Computed values

r²SCAN with HSE06 band edges gives the Ir_Zn defect in Zn4SeS3 (P-43m) (an ordered alloy) (remark: such peaks were too low in GaN) a free-to-bound emission peak (radiative electron capture, initial q = +1) of 1.71 eV.

r2SCAN predicts that the S_O defect in tetragonal rutile tin dioxide (net spin 0 μB at charge +2 and 1 μB at charge +1, in a metastable form at charge +2) (remark: one charge is never the lowest (negative U); one vibration describes it poorly; the carrier changes its orbital on the way; from an extrapolated curve; such barriers missed their lab check, and real ones can be far lower) has a classical electron-capture energy barrier from the crossing of the configuration-coordinate curves, initial charge +2 of 0.20 eV, a Marcus barrier height for electron trapping at the defect with charge +2 of 0.15 eV, a classical hole trapping barrier from configuration-coordinate potential energy curves, defect charge +1 before capture of 0.94 eV and a Marcus barrier height for hole trapping at the defect with charge +1 of 0.76 eV.

r2SCAN gives an O atom (bonded to 2 In and 2 Zn; 3.03 Å from the defect) at an O vacancy holding two H (charge 0; as two H on metals; the missing O was bonded to 1 In and 3 Zn; nearest metals Zn at 1.8 Å, In at 1.8 Å, Zn at 2.2 Å, Zn at 2.7 Å and In at 3.2 Å) in amorphous indium zinc oxide with an atomic In:Zn ratio of 1:2 (remark: not checked against measurements; a learned potential made the glass; with the core hole its sign may differ) an initial-state O 1s binding energy relative to the average for oxygen in the defect-free film of 0.07 eV and a ΔEB(O 1s, initial state) with respect to the same site in the defect-free cell of 0.01 eV.

LAK on r²SCAN geometries gives an O atom (bonded to 1 In, 2 Ga and 1 Zn at 1.83 to 2.11 Å) in a-InGaZnO (In:Ga:Zn = 1:4:1) (defect-free, quenched sample 7) (remark: such values missed their lab check; a learned potential made the glass) a ¹⁷O quadrupole coupling constant (C_Q) of -2.58 MHz.